First-principles data

formula, space group, system, theory, result
SnPtTe4, -, "sheet, +2.4% biaxial strain in its plane", HSE03, ionisation energy 5.19 eV
Sc₃C₂I, #164, -, PET-OMAD-S (machine-learned potential), wavenumber of the lowest-lying optical phonon at the Brillouin zone centre (negative if imaginary) 81.30 cm-1